First-principles data

crystal & system & functional & remark & bonded O–Ti distance [angstrom] & bond length between surface O and adsorbate Ti [angstrom] \\
\hline
hydroxylated anatase TiO2(001), with 4.7 terminal OH per nm² & surface O atom (bonded to Ti, and to Ti of the adsorbate; 0.4 Å above the adsorbate-free surface's top heavy atom) beside the adsorbed product of the step O-Ti(C5Me5)(OMe)2* + H2O → O-Ti(C5Me5)(OH)(OMe)* + MeOH (earlier: Ti(C5Me5)(OMe)3 binds at O-H and loses OMe as MeOH), coverage 0.78 per nm² & r2SCAN+rVV10 & the real surface's full reconstruction is left out; the product may have lower forms & 1.84 & 1.83 \\